First-principles data

r²SCAN gives MoCu₄ (I4/mmm) a CIE L* of 83, a redness (a*) of 3, a b* value of 6 and a CIELAB chroma of 7.
r²SCAN predicts that HfTiNbPt (P4mm) has a CIE L* of 82, a redness (a*) of 0.00, a b* value of 9 and a CIELAB chroma of 9.